Calculated properties

Formula, Case, Functional, Remark, ⁷¹Ga C_Q [MHz]
am-InGaZnO4, "Ga atom (bonded to 4 O; 3.91 Å from the defect) at an O vacancy (charge +2; the missing O was bonded to 2 In and 2 Zn; nearest metals Zn at 2.2 Å, In at 2.3 Å, In at 2.4 Å, Zn at 2.5 Å and Zn at 3.4 Å)", HSE06 on r2SCAN geometries, such values missed their lab check; a learned potential made the glass, 19.8